Calculated properties

When Ir substituting for Mg in cubic Mg₂SiO₄ (Fd3̄m, no. 227) (1 out of 8) is calculated with DFT-PBEsol, the energy of substitution is 7.40 eV.
We ran DFT-PBEsol on a neutral As-on-Ga antisite (site 2 of 2) in Ga3Al5As8 (Cm) (64-atom cell, from the pure elements) and found that its formation energy E_f is 1.95 eV.
We ran DFT-r2SCAN on Sn substituting for In (site 1 of 5) in triclinic In₅AlP₂As₄ (P1, no. 1) (1 out of 15) and found that its calculated maximum gap around the Fermi energy is 0.560 eV and its calculated gap between the highest occupied and lowest unoccupied levels is 0.000 eV.
We ran r2SCAN+rVV10 on a neutral Te-on-In antisite in KInTe2 (I4/mcm) (32-atom cell, from the pure elements) and found that its formation energy E_f is 2.70 eV.
When a (001)-oriented monoclinic Pd₂AsTe surface (P2₁/c, no. 14) (8.6 Å thin film) is calculated with DFT-r2SCAN, the average nearest-neighbor distance is 2.533 Å, the film thickness measured between the outermost atomic centers is 8.494 Å and the shortest interatomic distance d_min is 2.434 Å.
When cubic ZnSe is calculated with DFT-HSE06, the calculated maximum gap around the Fermi energy is 2.338 eV and the calculated gap between the highest occupied and lowest unoccupied levels is 2.338 eV. Measurements on it find a band gap of 2.67 eV (300 K, direct).
We ran r2SCAN+D3(BJ) on a 2D slab of ordered InSe₀.₇₅S₀.₂₅ (remark: doubtful) and found that its valence band maximum below the vacuum level is 6.33 eV.
When Bi2AsS (R-3m) is calculated with DFT-r2SCAN, the DOS within ~0.2 eV of EF is 0.483 states/eV per atom and the mean Fermi speed is 8.518 10⁵ m/s.
We ran DFT-r2SCAN on In3P2Sb (Pmm2) and found that its volume per atom is 28.6 A^3/atom.
When a sheet of Janus SnSSe (P3m1) (1 layer) is calculated with HSE06@PBE, the calculated Eg^dir is 2.169 eV.
When Nb substituting for Ti (site 1 of 2) in rhombohedral Ti₂VMoC₄ (R3m, no. 160) (1 out of 8) is calculated with DFT-PBEsol (remark: doubtful: the cells may differ in a second way, such as a distortion that only some of them made, so their differences needn't come from the stated change), the energy of substitution is 0.41 eV.
When orthorhombic ordered Rb₀.₅Cs₀.₅Au₂As₀.₂₅P₀.₇₅ (C222, no. 21) is calculated with DFT-r2SCAN, the strong-absorption onset (α = 10 μm⁻¹) is 1.678 eV, the R at 589 nm is 41.90 %, the k at 589 nm is 1.891, the index of refraction at 193 nm is 1.525 and the k at 193 nm is 1.114.
When substitutional Rh in tetragonal Pt (I4/mmm, no. 139) (1 out of 32) is calculated with DFT-r2SCAN, the DOS within ~0.4 eV of EF is 1.042 states/eV per atom.
We ran r2SCAN+SOC on a neutral Zn vacancy defect in hexagonal LaZnSi (P6₃/mmc, no. 194) (supercell of 24 atoms) and found that its DOS within ~0.4 eV of EF is 0.597 states/eV per atom.
When a (110)-oriented tetragonal YAgCu surface (I4mm, no. 107) (5.0 Å thin film) is calculated with PET-OMAD-S (machine-learned potential), the surface formation energy is 0.95 J m-2.
When Zr substituting for Sc (site 3 of 3) in tetragonal Sc₅Pt₄Sn (P4/mmm, no. 123) (1 out of 20) is calculated with OFR2, the DOS within ~0.4 eV of EF is 0.664 states/eV per atom.
When Sb substituting for Te in TeI4 (P-1) (1 in 6) is calculated with PET-OMat-S+D3(BJ) (machine-learned potential), the energy of substitution is -0.44 eV.
We ran r2SCAN+D3(BJ)-ATM on a 2D slab of triclinic ordered ReS₀.₅Te₁.₅ (P1̄, no. 2) (2-layer slab) and found that its cleaving energy is 0.31 J m-2.
When a (010)-oriented monoclinic LiVTiSe₄ surface (Cm, no. 8) (5.2 Å thin film) is calculated with DFT-PBEsol, the surface formation energy is 0.61 J m-2.
When monoclinic VWRh₄ (P2/m, no. 10) is calculated with HISS+SOC, the calculated bandgap energy is 0.00 eV.
When a 2D slab of rhombohedral Hf₂PSe₂ (R3̄m, no. 166) (thickness 1 layer) is calculated with MACE-MPA-0 (machine-learned potential) (remark: doubtful: it includes the strain energy of another functional's geometry), the heat of formation is -1.34 eV per atom.
When a neutral Ti-on-Sr antisite in SrPbTi2O6 (C2/m) (40-atom cell) is calculated with DFT-PBEsol (remark: doubtful: it relaxed to a cell whose proportions differ from the given one's by over 8%), the net spin magnetic moment per cell is 0.776 Bohr magnetons and the maximum local spin moment is 0.183 Bohr magnetons.
We ran PBE0 on a neutral S vacancy defect in tetragonal CaSO₄ (I4₁/a, no. 88) (supercell of 24 atoms) and found that its calculated gap between the highest occupied and lowest unoccupied levels is 3.268 eV, its net spin magnetic moment per cell is 2 Bohr magnetons and its maximum local spin moment is 0.510 Bohr magnetons.
We ran N12 on neutral interstitial H in orthorhombic Ga₂MnWO₈ (Cmmm, no. 65) (24-site supercell, all Δμ = 0 relative to the elemental phases) (remark: doubtful: it includes the strain energy of another functional's geometry) and found that its formation energy E_f is -0.80 eV.